Simulation summary

r2SCAN predicts that MnPtZnGa (I-4m2) (remark: metallic, and in good metals electrons carry most of the heat) has a bulk/shear modulus ratio of 2.67, a longitudinal wave velocity of 4.40 km s⁻¹, a transverse speed of sound of 2.20 km s⁻¹, an average elastic wave velocity vm of 2.47 km s⁻¹, a Debye characteristic temperature of 302 K and a κ_min of 0.83 W/mK.
r2SCAN gives ZrMnFeP2 (I-4m2) a C_abs/V of a small sphere in water (400–700 nm) of 13 μm²/μm³ and a C_abs/V of a small sphere in water (700–1350 nm) of 7.0 μm²/μm³.
r2SCAN predicts that Au5Si2Bi2 (P-1) has a real relative permittivity (n² − k²) at 633 nm of -9.8 and an imaginary part of the dielectric function at 633 nm of 26.
r2SCAN predicts that Rb2ZnO2 (Ibam) has a shortest Zn–O distance of 2.01 Å and a shortest Rb–O distance of 2.82 Å.